We ran PET-OMat-S+D3(BJ) (machine-learned potential) on Bi2Sc2S3Te3 in #8 and found that its modulus of rigidity (Hill average) is 23.99 GPa, its E_Hill is 59.10 GPa and its Γ-point frequency of the computational cell's topmost phonon branch is 275.4 cm⁻¹. When a cubic BAs(110) slab (21.9 Å film) is calculated with SCAN, the E_vac − E_VBM is 5.3 eV.